Calculations on AuIS₂ [C222₁] with r2SCAN+D3(BJ) yield a V/N of 28.7 Å³ per atom.
With GGA-PBEsol, we obtain for Au2SiSe3 [Cmc21] a V/N of 25.3 Å³ per atom.